Computed values

ZnEt2 adsorbed on β-Si3N4(0001) with 6.0 Si-H and 6.0 NH per nm² (adsorbed as the whole molecule, 0.67 per square nanometre) was studied in ωB97M-V//r2SCAN+rVV10 (remark: not checked against measurements), where its Ead (negative values indicate attraction to the surface) equals -0.69 eV.
Within HISS, H_i defect in amorphous In-W-Zn oxide, cation ratio In:W:Zn = 3:1:2 (mean value over the sites) (remark: a learned potential made the glass; not checked against measurements; leaves out levels buried in the valence band, so may be too shallow) is found to have an εKS − ε_CBM for the occupied defect state, charge -1, hydroxyl with two trapped electrons beside it of -1.98 eV.
The reaction Y-O + NH3 → Y-NH2 + H-O of one molecule with one Y-O bond in amorphous-phase Y2O3 (at one 2.12 Å bond picked for a low transition state, with the attacked Y bonded to 5 O, and the leaving O to 4 Y at angles of 96°, 98° and 160° to the bond, in the product) was studied in r2SCAN+rVV10 (remark: a learned potential made the glass; other bonds change too; the attacked bond doesn't fully break), where its Bader effective charge of the Y being attacked equals 2.20 e, its AIM charge on the departing oxygen atom equals -1.40 e, its partial charge (Bader) on the molecule's N equals -1.54 e and its QTAIM charge of the transferred H atom equals 0.59 e.
Carbon on the oxygen site next to zirconium on the silicon site in alpha-quartz SiO2 (P3221, no. 154) (charge +1, spin 1/2, about C1 symmetry, nucleus: O with 2 Si at 1.60 to 1.62 Å, 2.88 Å from the atom with the most spin) was studied in HSE06 hybrid DFT (remark: a lower, rearranged state exists), where its ¹⁷O A_iso equals -6.42 MHz, its A_dip(¹⁷O) (A∥ = A_iso + 2A_dip) equals -3.59 MHz, its ¹⁷O quadrupolar coupling constant CQ equals -5.14 MHz, its quadrupolar asymmetry parameter ηQ equals 0.21, its Voronoi atomic spin population ρ equals 0.020 electrons and its site-projected net spin of s character (PAW sphere) equals 0.001 electrons.
the reaction Ir(acac)3* + H* → Ir(acac)2* + Hacac* on Ir(211) precovered with 5.5 H per nm² (1.82 nm² cell, Hacac: acetylacetone (enol), acac: acetylacetonate) was studied in r2SCAN+rVV10//rev-vdW-DF2 (remark: the same calculation in rev-vdW-DF2 missed its lab check on clean surfaces' barriers; the barrier may be too high, as the path starts above the reactants' lowest state; the path may rise further; only an estimate, as no saddle converged), where its reaction barrier referenced to the separately adsorbed reactants equals 2.22 eV.
The recoil ejection of Hf from the surface of initially bare amorphous HfO2, then modified (O replaced by 2 Cl: 0.8 per nm²) (kick along the outward normal to the Hf atom, which has 5 Hf-O and 1 Hf-Cl bonds to the surface and lies 1.50 Å below the highest atom, 1.19 nm² cell at 0 K, one trajectory after a recoil of 18.69 eV, the departing fragment being the kicked atoms with any ligands that hung on them, less any that have broken away) was studied in r2SCAN molecular dynamics (remark: a learned potential made the glass), where its normal kinetic energy of the departing fragment at 13.25 fs equals 16.46 eV, its normal kinetic energy of the departing fragment at 24.26 fs equals 13.97 eV, its normal kinetic energy of the departing fragment at 38.77 fs equals 11.25 eV, its normal kinetic energy of the departing fragment at 52.04 fs equals 9.72 eV, its normal kinetic energy of the departing fragment at 68.91 fs equals 8.38 eV and its normal kinetic energy of the departing fragment at 86.86 fs equals 4.61 eV.
Within harmonic transition-state theory on optB88-vdW//rev-vdW-DF2, the reaction Ru(C2H5)Cp(CO)2* → Ru(C2H5)Cp(CO)* + CO* on Ru(10-15) precovered with 8.9 CO per nm² (supercell area of 1.69 nm²) (remark: the same calculation in rev-vdW-DF2 missed its lab check on clean surfaces' barriers; may be too fast, as any rise to the separated fragments isn't counted) is found to have a log10 k_fwd (s⁻¹) at 200 °C of 6.3, a log10 k_fwd (s⁻¹) at 300 °C of 7.5 and a log10 k_fwd (s⁻¹) at 400 °C of 8.4.
Within PBEsol on HSE06 geometries, C on O's site next to Ta on Zr's site in monoclinic ZrO2 (P21/c) (charge 0, spin 1/2, on the O site with 4 Zr at a mean 2.21 Å, about C1 symmetry, nucleus: Zr with 6 O at 2.04 to 2.31 Å and 1 C at 2.25 Å, 2.25 Å from the atom with the most spin) (remark: this charge is never the stable one) is found to have a Voronoi atomic spin population ρ of 0.030 electrons.
oxygen vacancy near the a-ZrO2/a-SiO2 interface (4.0 Å deep in the a-ZrO2 layer measured from interface 2, bonded to 3 Zr) was studied in HSE06 hybrid DFT (remark: one site in one model; this method missed its lab check; includes rebonding), where its vertical transition level relative to the a-ZrO2 valence band maximum, q = +1 → 0 equals 4.39 eV, its E_rel (q: +1 → 0, after the vertical transition) equals 0.87 eV, its vertical transition level relative to the a-ZrO2 valence band maximum, q = 0 → +1 equals 2.60 eV, its E_rel (q: 0 → +1, after the vertical transition) equals 0.92 eV and its ΔQ (+1/0) equals 3.9 amu^½ Å.
the gas-phase reaction of SnCl2 with CH3C(O)OH giving Sn(CH3C(O)O)Cl and HCl was studied in ωB97M-V//ωB97X-D3(BJ), where its Eckart tunnelling correction κ for the highest-energy TS at 100 °C equals 1, its Eckart tunnelling correction κ for the highest-energy TS at 200 °C equals 1, its Eckart tunnelling correction κ for the highest-energy TS at 300 °C equals 1 and its Eckart tunnelling correction κ for the highest-energy TS at 400 °C equals 1.
Within r2SCAN ΔSCF, P on Si's site next to interstitial H in HfSiO4 (I41/amd) (charge 0, atom: P with 1 H at 1.39 Å and 4 O at 1.61 to 1.67 Å, part of the defect) (remark: such values missed their lab check, which had only other elements) is found to have a P 2p binding energy minus that of phosphorus substituting for silicon in charge state +1 of -1.47 eV, an initial-state component of the P 2p XPS chemical shift, referenced to phosphorus substituting for silicon in the +1 charge state of -1.10 eV and a core-hole screening contribution to the P 2p binding-energy shift with respect to substitutional P_Si with charge +1 of -0.37 eV.
B substitution for Si at the (103)[010] symmetric tilt GB in C11b-type MoSi2 (1 solute atom per 0.99 nm²) was studied in r2SCAN meta-GGA (remark: not checked against measurements), where its E_seg,min (from a substitutional site in bulk MoSi2, negative if bound) equals -0.38 eV.
the elementary step Al(N(CH3)2)2(EtCp)(ads) → Al(N(CH3)2)2(ads) + EtCp(ads) on Ni2Al3(10-11) (Al termination) was studied in rev-vdW-DF2 (remark: this method missed its lab check), where its apparent activation energy relative to the gas-phase reactant equals -2.90 eV.
Within r2SCAN on HSE06 geometries, tungsten on the hafnium site in HfZrO4 (Pc, no. 7) (polar orthorhombic phase, Hf and Zr in alternate (001) planes, charge 0, spin 1, about C1 symmetry, nucleus: O with 1 W at 2.04 Å, 1 Hf at 2.13 Å and 1 Zr at 2.16 Å, 2.04 Å from the atom with the most spin) (remark: in a test radical the isotropic part was over 25% off the all-electron value) is found to have a ¹⁷O A_iso of -2.04 MHz and an A_dip(¹⁷O) (A∥ = A_iso + 2A_dip) of 2.04 MHz.
[Ag(C5H7O2)(OH)]⁻ dissolved in water (linear, singlet, ligand bound by 1 C; ligand, in any protonation state: acetylacetonate) was studied in ωB97M-V/SMD//B3LYP-D4 with no outer waters, where its IAO-derived charge on the silver atom equals 0.66 e, its intrinsic atomic orbital charge on the acetylacetonate ligand equals -0.85 e, its partial charge on the hydroxide ligand from intrinsic atomic orbital analysis equals -0.81 e and its IAO charge on the most positive H equals 0.363 e.
Within PBEsol on HSE06 geometries, rhenium on the gallium site in InGaZnO4 (P2/m, no. 10) (Ga and Zn ordered in rows, charge +2, spin 1, about Cs symmetry, nucleus: Zn with 4 O at 1.93 to 2.07 Å, 3.29 Å from the atom with the most spin, mean of 2 alike) is found to have a zinc-67 nuclear quadrupole coupling constant (NQCC) of 14.4 MHz and a Voronoi atomic spin population ρ of 0.008 electrons.
The reaction WF5* → WF4* + F* (further dissociation; following WF6 → WF5* + F*; the grafted W is bonded to three Rh of the surface) on unpassivated Rh(111) surface (0.99 nm² supercell) was studied in r2SCAN+rVV10 (remark: not checked against measurements; r2SCAN+rVV10's magnetism here may be an artefact), where its energy change of the reaction equals 0.08 eV.
The etch step *AlCl + HCl(g) → *AlCl-Cl + H (on 1 O) (HCl splitting its H-Cl bond) on surface-chlorinated α-Al2O3(0001) with terminal Cl and bridging OH coverages of 5.1 and 5.1 nm⁻², respectively (cell area 1.37 nm²) was studied in transition-state theory on rev-vdW-DF2//r2SCAN+rVV10 (remark: not checked against measurements; a lower path may exist), where its log10 of the reaction rate per free site in s⁻¹ from the gas phase at 1 Torr and 25 °C equals -5.9, its log10 of the reaction rate per free site in s⁻¹ from the gas phase at 1 Torr and 250 °C equals -2.5, its log10 of the reaction rate per free site in s⁻¹ from the gas phase at 1 Torr and 600 °C equals -0.6, its log₁₀ of the surface reaction rate constant k (s⁻¹) from the adsorbed state at 25 °C equals 1.4 and its log₁₀ of the surface reaction rate constant k (s⁻¹) from the adsorbed state at 250 °C equals 5.9.
Hf0.5Zr0.5O2 + 3.12 at.% Sr (cation basis), orthorhombic Pbca, antipolar, with 1.56% of O sites empty to balance the dopant charge (lattice-matched to the polar phase's (111) plane under -2% biaxial strain, own minimum-energy orientation, cation disorder from a single Zr16Hf15SrO63 SQS) was studied in r2SCAN+rVV10 (remark: not checked against measurements), where its energy relative to the polar orthorhombic Pca2_1 film equals -25.3 meV per formula unit.
Within r2SCAN+rVV10, the band of the torsion of CH3 bonded to three Mo (one mode per cell) at the reacting site after the step NMe2* → NMe* + CH3* (earlier: NMe2 is adsorbed alone) on uncovered (110) face of molybdenum (1.1 nm² surface cell) (remark: not checked against measurements; the product may have lower forms) is found to have a surface-normal component of the infrared intensity per cell of 0.0 km/mol.
NiCp adsorbed on Si-terminated NiSi2(111) precovered with 15.6 Ni per nm² (1.15 nm² cell) was studied in RPBE//rev-vdW-DF2 (remark: the same calculation in rev-vdW-DF2 missed its lab check on clean surfaces), where its formation energy (reference species: Ni(s), CH4(g), H2(g)) equals 6.03 eV.
Within r2SCAN molecular dynamics, the recoil ejection of GeCl from the surface of Si0.5Ge0.5(100)-(2×1):Cl surface with one Cl bonded to each dimer atom (kick 50° from the outward normal at a random open azimuth to the group GeCl as a whole, which has 2 Ge-Ge and 1 Ge-Si bonds to the surface and whose Ge lies 2.05 Å below the highest atom, 1.22 nm² cell at 0 K, one trajectory after a recoil of 8.153 eV) is found to have a vertical displacement of GeCl at 216.6 fs of 3.52 angstrom, a vertical displacement of GeCl at 254.24 fs of 4.04 angstrom, a vertical displacement of GeCl at 293.99 fs of 4.51 angstrom, a vertical displacement of GeCl at 345.49 fs of 5.01 angstrom and a vertical displacement of GeCl at 405.11 fs of 5.52 angstrom.
ZrBr4* + AlH2* → AlH2Br* + ZrBr3* on the Al-terminated (110) surface of D0₂₃ ZrAl3 was studied in optB88-vdW//rev-vdW-DF2 (remark: the same calculation in rev-vdW-DF2 missed its lab check), where its reaction barrier referenced to the separately adsorbed reactants equals 0.41 eV.
The reaction Zr* + 4 F* + 2 N2H4(g) → Zr vacancy + ZrF4(N2H4)2(g) at a top Zr atom (originally bonded to 6 F) on β-phase ZrF4(100) (1.54 nm² supercell) was studied in r2SCAN+rVV10 (remark: not checked against measurements), where its ΔE_overall per atom removed equals 1.21 eV.
Within r2SCAN with semicore states, a Zn atom (bonded to 4 O at 1.89 to 2.12 Å) in amorphous In-Zn-O with In:Zn = 1:2 (quenched, defect-free, sample ID 5) (remark: such values missed their lab check; a learned potential made the glass) is found to have a QCC C_Q for Zn-67 of -15.3 MHz.
Within HSE06 hybrid DFT, Cr on Al's site in Ga3AlP4 (P-43m) (an ordered alloy) (remark: less sure for a partly filled d or f shell; a charge may not be stable; this method missed its lab check) is found to have a (1-/2-) charge transition level above the VBM of 2.09 eV and a (1-/2-) charge transition level below the CBM of 0.20 eV.
Within r2SCAN on r2SCAN+rVV10 geometries, 2H-WSe2 (space group P63/mmc) with Br replacing 1.56% of the Se atoms (5.0×10²⁰ cm⁻³) (layered bulk, neutral dopants in a periodic supercell, undoped r2SCAN+rVV10 lattice parameters, without SOC) (remark: not checked against measurements) is found to have a Fermi energy measured from the bottom of the conduction band for rigid filling of the undoped host bands with as many electrons of 0.132 eV and a g(EF) of the undoped host in the rigid-band model at equal electron concentration of 6e+21 per eV per cm³.
Within dielectric-dependent r2SCAN hybrid on r2SCAN geometries, V_P at the perfect screw dislocation core in InP (F-43m, no. 216) (Burgers vector 1/2⟨110⟩, line along ⟨110⟩, core structure: glide set, reconstructed with a double period, one defect per 16.7 Å of line) (remark: the same calculation in r2SCAN missed its lab check in Si; may include the metastable core's own relaxation) is found to have a binding energy to the dislocation in charge state +1 (positive = attractive) of 1.64 eV.
Ir on Zn's site in wurtzite ZnO (P63mc) (net spin 2 μB at charge +1 and 3 μB at charge 0) was studied in HISS (remark: this method missed its lab check), where its (1+/0) charge transition level above the VBM equals 2.75 eV and its (1+/0) charge transition level below the CBM equals 0.71 eV.
Zirconium on the tantalum site next to a vacant tantalum site in θ-TaN (P-6m2, no. 187) (at the lowest point of the migration energy curve) was studied in r2SCAN meta-GGA (remark: a rival form or path lies close; not checked against measurements), where its lowest principal elastic dipole moment (positive sign: defect expands the lattice) equals -16.5 eV, its P2, elastic dipole tensor eigenvalue with P1 ≤ P2 ≤ P3 (positive for expansion) equals 2.0 eV and its largest principal value of the elastic dipole tensor (positive for lattice expansion) equals 7.1 eV.
Within binary-encounter-Bethe (BEB) theory on Hartree-Fock orbitals with an ωB97M-V threshold, gaseous Cu(acac)(NCMe) (name: (acetonitrile)(acetylacetonato)copper) (remark: not checked against measurements; its ionization threshold is unsure) is found to have a total cross section for ionization by electron impact at 8 eV of 0.122 Å², a total cross section for ionization by electron impact at 10 eV of 0.730 Å² and a total cross section for ionization by electron impact at 12 eV of 1.38 Å².
Mn_Cu at the Al-terminated θ-CuAl2(001)/N-terminated WC-type TaN(0001) coincidence interface (1 solute per 1.08 nm², 3:15 surface unit cell match, twist angle 15°, TaN strain 0.1% and -3.7%) was studied in DFT (PBEsol) (remark: the same calculation in r2SCAN missed its lab check; an idealized interface, with no sites tried inside the TaN; the fracture surfaces are metastable; the conductor would break within itself first), where its change in ideal work of separation per segregant atom, Rice-Wang thermodynamic model, segregant on the CuAl2 fracture surface (negative if embrittling) equals 0.04 eV.